Computed values

* As vacancy near the interface of Al2O3 on As-terminated GaAs(001), distance into GaAs from interface 1 of 0.7 Å, interface 1 being the upper (001) face of GaAs with As termination, against Al2O3, neighbours 2 Al + 2 Ga: r2SCAN (remark: one site in one model; one charge is only metastable; the defect moves or rebonds away from this site; includes a wider rearrangement of the stack; the same calculation in HSE06 missed its lab check) +1/0 trap level above the GaAs valence band edge -0.22 eV
* •As≡Ga3 dangling bond with an added Cl, near the interface of HfO2 on GaAs(110), 1.1 Å inside GaAs from its lower (110) interface with HfO2 (interface 2): HSE06 (remark: one site in one model; one charge is only metastable; a lower structure may be missing; the passivant also bonds to other atoms; the passivant doesn't stay bonded at the defect; the defect moves or rebonds away from this site; a nearby site is lower; a lower state of another sort isn't counted; its depth differs with its charge; this method missed its lab check) 0/-1 trap level above the GaAs valence band edge -0.23 eV